First-principles data

Ba2RhTeO6 (R-3m), holes by r2SCAN+SOC (remark: The undoped crystal's own electrons and holes change the coefficient by 10 μV/K or more up to 10¹⁸ per cm³ at 900 K, and the second set's often at heavier doping and lower temperature too. Those values hang on the gap, and on giving electrons and holes the same relaxation time. r2SCAN usually makes a gap too narrow. HSE06 gives these bands a gap of 1.47 eV) => Seebeck coefficient at 600 K (doping 1e+18 per cm³) 500 μV/K, Seebeck coefficient at 600 K (doping 1e+19 per cm³) 306 μV/K, Seebeck coefficient at 600 K (doping 1e+20 per cm³) 128 μV/K